compound  space group  system  theory  occupied surface-state level above the bulk VBM [eV]  isotropic surface stress f (tensile positive) [N/m]
orthorhombic SrLaAgTe$_3$  Cmcm, no. 63  (011)-oriented surface, Ag termination above Te  r²SCAN+rVV10  0.48  0.4